First-principles data

An O atom (neighbours Ga at 1.83 Å (which has 4 O), Ga at 1.84 Å (4 O), Ga at 1.86 Å (4 O); 2.45 Å from the defect) at an O vacancy holding one H (charge +1; as H on metal; the missing O was bonded to 3 Ga; nearest metals Ga at 1.8 Å, Ga at 1.8 Å, Ga at 2.6 Å, Ga at 3.1 Å and Ga at 3.4 Å) in amorphous Ga2O3 was studied in LAK ΔSCF on r²SCAN geometries (remark: not checked against measurements; a learned potential made the glass; without the cell's charged background, about 0.2 eV higher per unit of positive charge), where its oxygen 1s core-level binding energy minus its mean value in the film without defects equals 0.64 eV.

An O atom (bonded to 2 Si at 1.61 to 1.64 Å with an angle of 125°; 2.4 Å into the amorphous SiO2 from the SiO2/HfO2 interface nearest the channel's lower face) in a stack of HfO2/SiO2/Si(001) was studied in PBEsol ΔSCF on HSE06 geometries (remark: atoms' shifts narrowly missed their lab check; one small model of the interface), where its O 1s core-level shift (CLS) from the average BE inside the amorphous SiO2 covering the channel's upper face equals -0.24 eV, its initial-state contribution to the O 1s core-level shift relative to the mean line position inside the amorphous SiO2 on the upper face of the channel equals -0.27 eV and its O 1s final-state shift vs. the mean peak position inside the a-SiO2 on the channel's top face equals 0.03 eV.

An O atom (in CH3O; bonded to C, and to Ga of the surface) of reacted MeOH (split into CH3O (on Ga) and H (on N)) on bare GaN(10-10) (coverage 1.01 per nm²) was studied in HSE06 ΔSCF on r²SCAN+rVV10 geometries (remark: not checked against measurements; other products may be lower), where its O 1s CLS (ref. O bonded to H and C in MeOH gas) equals -3.81 eV.

Within HSE06 ΔSCF on r²SCAN geometries, an O atom (neighbours Zn at 1.86 Å (which has 3 O), Zn at 1.93 Å (4 O), Zn at 1.94 Å (4 O); 3.38 Å from the defect) at an O vacancy holding one H (charge -1; as H on metal; the missing O was bonded to 2 In and 1 Zn; nearest metals Ga at 1.1 Å, Zn at 1.8 Å, Zn at 2.0 Å, In at 3.3 Å and Zn at 3.4 Å) in amorphous mixed oxide of indium, gallium and zinc in the atomic proportions 3:1:1 (remark: not checked against measurements; a learned potential made the glass; it may ionize in a larger cell; metals trap two of the electrons, and in HSE06 such forms are almost never as stable as charge +1; without the cell's charged background, about 0.2 eV higher per unit of positive charge) is found to have an oxygen 1s core-level binding energy minus its mean value in the film without defects of -0.62 eV.

Within r²SCAN ΔSCF on r²SCAN+rVV10 geometries, an O atom (in Cl3HfOZn; bonded to Zn and Hf) of the adsorbed product of the step Zn-O-H* + HfCl4 → Zn-O-HfCl3* + HCl (earlier: ZnMe2 binds at O-H and loses Me as CH4, then H2O replaces the grafted group's Me with OH, releasing CH4) on hydroxylated α-cristobalite SiO2(101) (single silanols, 4.9 OH/nm²) (coverage 0.61 per nm²) (remark: not checked against measurements; the product may have lower forms) is found to have a shift in O 1s core ionisation energy relative to oxygen attached to 2 H in H2O gas of -3.42 eV, an O 1s initial-state shift vs. O bound to 2 H in H2O(g) of 0.17 eV and a final-state component ΔE_final of the O 1s shift from O bonded to 2 H in H2O gas of -3.59 eV.

An O atom (bonded to 2 Si at 1.62 Å with an angle of 148°; 5.5 Å into the amorphous SiO2 from the interface) in a stack of SiO2 on Si(001) under 1.5% biaxial tension was studied in r²SCAN ΔSCF on HSE06 geometries (remark: atoms' shifts narrowly missed their lab check; one small model of the interface), where its EB − ⟨EB⟩ for O 1s (average taken inside the amorphous SiO2) equals 0.06 eV.

Within HSE06 ΔSCF on r²SCAN geometries, an O atom (neighbours Ga at 1.85 Å (which has 3 O), Ga at 1.88 Å (4 O), Zn at 1.92 Å (3 O); 2.8 Å from the defect) at an O vacancy (charge 0; the missing O was bonded to 2 Ga and 2 Zn; nearest metals Zn at 1.7 Å, Ga at 1.8 Å, Ga at 1.8 Å, Zn at 2.6 Å and Zn at 3.1 Å) in amorphous Ga-Zn-O with Ga:Zn = 1:1 (remark: not checked against measurements; a learned potential made the glass) is found to have an oxygen 1s core-level binding energy minus its mean value in the film without defects of 0.76 eV.

Within r²SCAN ΔSCF on r²SCAN+rVV10 geometries, an O atom (in ClMoO2; bonded to Mo; accepting an H bond from O; one of 2 alike) of the adsorbed product of the step O-H* + MoO2Cl2 → O-MoO2Cl* + HCl on hydroxylated rutile SnO2(110), with 4.7 terminal OH and 4.7 bridging OH per nm² (coverage 0.78 per nm²) (remark: not checked against measurements; the product may have lower forms) is found to have an O 1s CLS vs. Mo-bonded O in gas-phase MoO2Cl2 of -2.42 eV, an initial-state contribution to the O 1s core-level shift relative to O bonded to Mo in gas-phase MoO2Cl2 of -1.31 eV and a core-hole screening part of the O 1s CLS relative to O bonded to Mo in an isolated MoO2Cl2 molecule of -1.11 eV.

An O atom (of a hydroxyl; neighbours Ga at 1.87 Å (which has 4 O), In at 2.07 Å (6 O); H at 1.019 Å; 1.02 Å from the defect) at interstitial H (charge +1; as a hydroxyl; nearest metals Ga at 2.4 Å, In at 2.6 Å, In at 2.9 Å, In at 2.9 Å and In at 3.1 Å) in amorphous mixed oxide of indium, gallium and zinc in the atomic proportions 3:2:1 was studied in r²SCAN ΔSCF (remark: a learned potential made the glass; includes a lasting rearrangement of the glass; without the cell's charged background, about 0.2 eV higher per unit of positive charge), where its oxygen 1s core-level binding energy minus its mean value in the film without defects equals 1.50 eV.

An O atom (bonded to 1 Ti at 1.93 Å and 2 Zr at 2.04 to 2.17 Å; 1.9 Å into the monoclinic ZrO2(010) from the electrode's outer plane) in a stack of stack of ZrO2 (monoclinic, (010) orientation) between TiN(001) electrodes with its oxygen content raised by 5.5 atoms/nm² was studied in PBEsol ΔSCF on r²SCAN geometries (remark: atoms' shifts narrowly missed their lab check; one small model of the interface; the shift's zero is unsure by a few tenths of an eV), where its O 1s binding energy shift relative to the average in monoclinic ZrO2(010) at 3 to 5.5 Å from the metal equals -0.40 eV, its initial-state term of the O 1s XPS chemical shift, measured from the mean peak position in monoclinic ZrO2(010) at a distance of 3 to 5.5 Å from the metal equals -0.06 eV and its ΔBE_final-state(O 1s) (reference: mean line in m-ZrO2(010), 3–5.5 Å from the metal) equals -0.34 eV.

Within HSE06 ΔSCF, an O atom (bonded to 1 Si at 1.58 Å and 1 In at 1.98 Å with an angle of 153°; 2.7 Å from the defect's centre; 1.2 Å into the amorphous SiO2 from the interface) at an O vacancy (charge 0; 1.3 Å into the amorphous InGaZnO4 from the interface) in a stack of SiO2 on InGaZnO4 (both amorphous) (remark: atoms' shifts narrowly missed their lab check; one small model of the interface; includes a wider rearrangement of the stack; includes this model's interface dipole) is found to have an O 1s core-level shift with respect to the mean binding energy in the interior of a-InGaZnO4 without the defect of 0.04 eV.

The V_O–Mg_Ti complex in anatase titanium dioxide (I41/amd) (charge 0, atom: O with 2 Ti at 1.88 Å and 1 Mg at 2.01 Å, 2.0 Å from the defect) was studied in PBEsol ΔSCF on r²SCAN geometries (remark: such values missed their lab check), where its binding-energy shift of the O 1s photoemission peak from its position in the defect-free material equals -0.29 eV.